* ZnCl2(100)/SnS2(0001) heterointerface: r2SCAN+rVV10 with HSE06 band edges barrier height for holes going from ZnCl2 to SnS2 -0.15 eV, barrier height for electrons going from SnS2 to ZnCl2 3.13 eV
* Mg2PN3(100)/ZnTe(110) heterointerface: r2SCAN+rVV10 with HSE06 band edges barrier height for holes going from Mg2PN3 to ZnTe -0.01 eV, barrier height for electrons going from ZnTe to Mg2PN3 3.10 eV
* CaMg2As2(0001)/Cu2SiS3(010) heterointerface: r2SCAN+rVV10 with HSE06 band edges barrier height for holes going from CaMg2As2 to Cu2SiS3 0.47 eV, barrier height for electrons going from Cu2SiS3 to CaMg2As2 -0.19 eV
* ScAlO3(100)/AlGaAs2(100) [zincblende (110)] heterointerface: r2SCAN+rVV10 with HSE06 band edges barrier height for holes going from ScAlO3 to AlGaAs2 -3.79 eV, barrier height for electrons going from AlGaAs2 to ScAlO3 0.99 eV
* BeSiN2(100)/Mg2Sn(111) heterointerface: r2SCAN+rVV10 with HSE06 band edges barrier height for holes going from BeSiN2 to Mg2Sn -3.08 eV, barrier height for electrons going from Mg2Sn to BeSiN2 3.38 eV
* ZnSnP2(101)/ZnGeAs2(101) heterointerface, coincidence cell 3: r2SCAN+rVV10 (remark: not checked against measurements) barrier height for holes going from ZnSnP2 to ZnGeAs2 -0.37 eV, barrier height for electrons going from ZnGeAs2 to ZnSnP2 0.32 eV
* InGaP2(100) [zincblende (110)]/ZrMo2O8(001) heterointerface: r2SCAN+rVV10 with HSE06 band edges barrier height for holes going from InGaP2 to ZrMo2O8 3.44 eV, barrier height for electrons going from ZrMo2O8 to InGaP2 0.89 eV
* P4/nmm PrSF(001) on I4/mcm SrS2(112): r2SCAN+rVV10 with HSE06 band edges (remark: 4f levels left out) barrier height for holes going from PrSF to SrS2 -1.85 eV, barrier height for electrons going from SrS2 to PrSF -2.14 eV
* AgGaTe2(110)/InAs(110) heterointerface: DFT-HSE06 (remark: not checked against measurements) barrier height for holes going from AgGaTe2 to InAs 0.09 eV, barrier height for electrons going from InAs to AgGaTe2 0.87 eV
* LiRhO2(10-14)/PtGeSe(010) heterointerface: r2SCAN+rVV10 with HSE06 band edges barrier height for holes going from LiRhO2 to PtGeSe -0.68 eV, barrier height for electrons going from PtGeSe to LiRhO2 1.81 eV
* GaSb(100)/CdZnTe2(001) [zincblende (100)] heterointerface, coincidence cell 4: r2SCAN+rVV10 with dielectric-dependent hybrid r2SCAN band edges (remark: not checked against measurements) barrier height for holes going from GaSb to CdZnTe2 0.61 eV, barrier height for electrons going from CdZnTe2 to GaSb -0.63 eV
* ZnTe(111)B/Ge2Sb2Te5(0001) heterointerface: r2SCAN+rVV10 with HSE06 band edges barrier height for holes going from ZnTe to Ge2Sb2Te5 0.32 eV, barrier height for electrons going from Ge2Sb2Te5 to ZnTe 2.02 eV
* cubic ZnS(110)/CuCl(110) heterointerface: r2SCAN+rVV10 with HSE06 band edges (remark: not checked against measurements) barrier height for holes going from ZnS to CuCl -0.92 eV, barrier height for electrons going from CuCl to ZnS 0.12 eV
* P42/mnm NiF2(110) on R-3m MgAl2Se4(0001): r2SCAN+rVV10 with HSE06 band edges barrier height for holes going from NiF2 to MgAl2Se4 -3.58 eV, barrier height for electrons going from MgAl2Se4 to NiF2 0.45 eV
* TaBO4(100)/CoAsS(120) heterointerface: r2SCAN+rVV10 with HSE06 band edges barrier height for holes going from TaBO4 to CoAsS -2.89 eV, barrier height for electrons going from CoAsS to TaBO4 0.62 eV
* LaVO4(011)/tetragonal GeO2(101) heterointerface: r2SCAN+rVV10 with HSE06 band edges barrier height for holes going from LaVO4 to GeO2 -0.41 eV, barrier height for electrons going from GeO2 to LaVO4 0.96 eV